Simulation summary

Crystal	Space group	Case	Functional	Remark	Result	observed
CaPd2As2	I4/mmm	-4.5% biaxial strain in the (001) plane	DFT-PBEsol	-	D(E) averaged from about 0.2 eV below to about 0.2 eV above EF 0.464 states/eV per atom; average in-plane stress (σxx + σyy)/2 (tensile > 0) -5.266 GPa	-
rutile-type CaBr2	P42/mnm	at 1 GPa	GLLB-SC	-	theoretical band gap 8.05 eV	-
AgGaSeTe	-	2D sheet	DFT-PBEsol	doubtful	workfunction 4.82 eV	-
Ti3PtSi4	Pm	-0.8% biaxial strain in the (001) plane	DFT-PBEsol	-	length of lattice vector a 4.888 Å; b 3.688 Å; lattice constant c 6.423 Å; calculated density 6.470 g/cm³; mean NN distance 2.453 Å; smallest first-neighbour distance of silicon 2.417 Å	-
Ba3SeTe2	P3m1	P3m1 order with 31% unlike pairs	DFT-PBEsol	-	heat of formation -1.81 eV per atom	-
ScHgC2	P4/nmm	-	DFT-PBE	-	heat of formation 0.29 eV per atom	-
rock-salt LaAs	Fm-3m	-	revPBE	without LO-TO splitting	highest-frequency Γ mode without LO–TO splitting 125 cm^-1	-
LiBiPb2O6	R3	-1.5% biaxial strain in the (0001) plane	GLLB-SC	doubtful	average electron effective mass 4.47 m_0	-
LiO3Cl	Pnma	-	DFT-PBEsol	doubtful	harmonic mean of the directional hole effective masses 2.350 m_0	-
high-temperature tetragonal NbPO5	-	+6.75% shear strain between [001] and [100]	HSE06@PBE	-	theoretical minimum direct band gap 5.635 eV	-
HfO2	P42/nmc	-	DFT-PBE	-	theoretical band gap 4.73 eV	HfO2 (phase not stated): band gap = 5.6 eV
Cd2SeTe	Cm	-	DFT-PBEsol	-	length of lattice vector a 16.45 Å; b 4.461 Å; lattice constant c 7.678 Å; calculated density 5.750 g/cm³; mean NN distance 2.688 Å; conventional unit-cell parameter β 117.8 degrees	-
NaCrO2	C2/m	+1.5% uniaxial strain along [001]	DFT-PBEsol	-	magnetization M 0.00 μ_B/atom	-
Na6MnTe4	P63mc	spins alternating (0001) planes	RPBE	doubtful: it includes the strain energy of another functional's geometry	energy relative to the FM-initialized state 0.58 meV per Mn atom	-
Pb5Ge11	P3m1	-	DFT (LDA)	-	D(E) averaged from about 0.4 eV below to about 0.4 eV above EF 0.163 states/eV per atom; isotropic shear modulus μ (Hill approximation) 32.02 GPa; Hill-averaged Young's modulus 80.32 GPa; C11 98.33 GPa; C12 34.69 GPa; C13 26.15 GPa	-
δ-Al3Ni2	P-3m1	+1.6% uniaxial strain along [0001]	PW91	-	theoretical band gap 0.00 eV	-